{"formula": "AsP", "case": "2D slab", "xc": "DFT-LDA", "IP [eV]": 5.97}
{"formula": "BPSe4(100) surface", "sg": "I-4, #82", "case": "t_film = 8.4 Å", "xc": "TM", "IP [eV]": 5.34}
{"formula": "ordered In0.6Ga0.4As(100) surface", "sg": "C2, #5", "case": "t_film = 9.4 Å", "xc": "DFT (PBEsol)", "remark": "doubtful: the cells may differ in a second way, such as a distortion that only some of them made, so their differences needn't come from the stated change", "IP [eV]": 5.03}
{"formula": "PdCuBr6", "sg": "C2/m, #12", "case": "2D slab, layer count 2", "xc": "r2SCAN+rVV10", "IP [eV]": 6.57}
{"formula": "Fr3OI(10-10) surface", "sg": "P63/mmc, #194", "case": "t_film = 7.0 Å", "xc": "DFT (PBEsol)", "IP [eV]": 3.40}
{"formula": "InSbSe3", "case": "neutral Se vacancy defect (Vac_Se) (next to 3 In and 3 Sb) in a sheet, 20-atom simulation cell", "xc": "HSE06 hybrid DFT", "IP [eV]": 5.44}
{"formula": "CdSnO3(010) surface", "sg": "P21/m, #11", "case": "t_film = 6.5 Å", "xc": "SG4", "IP [eV]": 5.97}
{"formula": "TeSe2", "case": "S at the Se position (S_Se) in a sheet, 1 out of 24", "xc": "DFT (PBEsol)", "IP [eV]": 5.57}
{"formula": "LiTlSe2", "sg": "I-42d", "case": "(110) surface, 8.4 Å film", "xc": "DFT (PBEsol)", "IP [eV]": 5.91}
{"formula": "ZnSi2O5(001) surface", "sg": "Cmcm, #63", "case": "t_film = 4.9 Å", "xc": "r2SCAN meta-GGA", "IP [eV]": 7.44}
{"formula": "InAl2P2As", "sg": "I-4m2", "case": "(100) surface, 4.0 Å film", "xc": "DFT (PBEsol)", "IP [eV]": 5.56}
{"formula": "SrTaF7(010) surface", "sg": "P21/m, #11", "case": "t_film = 3.6 Å", "xc": "r2SCAN meta-GGA", "IP [eV]": 9.20}
{"formula": "BiSb5SeTe8", "sg": "Cm, #8", "case": "2D slab, layer count 2", "xc": "mBEEF", "remark": "doubtful", "IP [eV]": 5.05}
{"formula": "OsBiSe(010) surface", "sg": "P21/c, #14", "case": "t_film = 12.8 Å", "xc": "HSE06 hybrid DFT", "IP [eV]": 4.77}
{"formula": "half-Heusler ZrIrAs(110) surface", "sg": "F-43m, #216", "case": "t_film = 12.9 Å", "xc": "HSE12s", "IP [eV]": 4.02}
{"formula": "NaLiTe(100) surface", "sg": "Pnma, #62", "case": "t_film = 11.4 Å", "xc": "DFT (PBEsol)", "IP [eV]": 5.40}
{"formula": "In3Ga3STe5", "case": "neutral Te-on-S antisite in a sheet, 60-atom cell", "xc": "HSE06 hybrid DFT", "remark": "doubtful", "IP [eV]": 5.59}
{"formula": "Bi3Te2Se2", "sg": "C2/m", "case": "(110) surface, 8.3 Å film", "xc": "r2SCAN meta-GGA", "IP [eV]": 4.44}
{"formula": "NaGaO2", "sg": "I-42d", "case": "(110) surface, 5.5 Å film", "xc": "DFT (PBEsol)", "IP [eV]": 5.55}
{"formula": "RbBiF6(11-20) surface", "sg": "R-3, #148", "case": "t_film = 15.7 Å", "xc": "TM", "IP [eV]": 9.72}
{"formula": "ordered Mg0.5Zn0.5Te(100) surface", "sg": "Pnma, #62", "case": "t_film = 11.2 Å", "xc": "N12-SX", "IP [eV]": 5.85}
{"formula": "cubic CaZrF6", "sg": "Fm-3m", "case": "(001) surface, 8.5 Å film", "xc": "r2SCAN meta-GGA", "IP [eV]": 10.18}
{"formula": "CdZn4O5", "sg": "I-4", "case": "(100) surface, 3.7 Å film", "xc": "HSE03", "IP [eV]": 6.90}
{"formula": "Sr2CaI6", "case": "Te at the I position (Te_I) (next to 2 Ca and 1 Sr) in a sheet, 1 out of 18", "xc": "r2SCAN meta-GGA", "IP [eV]": 6.27}